Simulation summary

SCAN gives Mg5 Se1 Te4 (space group I4̄m2) (-3% biaxial strain in (001), no Poisson relaxation) a ΔE vs. the undeformed cell of 16.73 meV per atom and a mean biaxial stress (tension positive) of -2.951 GPa. r2SCAN predicts that Al1 B1 P2 (space group R3m) (under uniaxial strain of -1% in the [0001] direction) has a mean ε_trans of 0.226 %. r2SCAN gives Fe4 Nb3 Sb4 V1 (space group P4̄3m) an average lattice thermal conductivity at 300 K of 19.41 W m⁻¹ K⁻¹ and a κ_l,avg (300 K, no isotope scattering) of 19.55 W m⁻¹ K⁻¹. PBEsol+SOC predicts that Cr1 Ir3 (space group Pm3̄m) has a magnetization M of 0.28 Bohr magnetons per atom.